Simulation summary

BiVCl6 (space group R-3), -2% strain applied along the [0001] axis by SevenNet-0 (machine-learned potential) → E_strain 0.965 meV/atom, axial stress under uniaxial loading (tensile positive) -0.564 GPa
HfNiGe (space group P2_1/m) by PET-OMat-S (machine-learned potential) → atomic volume 15.4 Å³/atom
Al4B3P3As4 (space group R3m) by MACE-MPA-0 (machine-learned potential) → atomic volume 18.4 Å³/atom
MgHg2Hf3Ti3Ag3 (space group Cmm2), +1% strain applied along the [010] axis by HSE → electronic density of states near the Fermi level (within about 0.4 eV) 0.349 states/eV per atom